Computed values

[r²SCAN] interstitial H at the Σ5 (210)[001] symmetric tilt grain boundary in fcc Cu, one H atom per 0.14 nm² of boundary, pulled along its normal at 0 K with the lateral lattice held, 30-site bicrystal 3.6 Å across at its narrowest with boundaries 12 Å apart: mean lateral stress (at the highest normal stress, tension positive) = 9.2 GPa, shear stress on the boundary plane (at the highest normal stress) = 0.0 GPa